Computed values

(105)-oriented Ce₃SiS₂ surface in #71 by r2SCAN+rVV10 → surface energy per unit area 1.0 J/m2
TmNiIn₄ in #63 by r2SCAN meta-GGA → mean atomic volume 21 Å^3/atom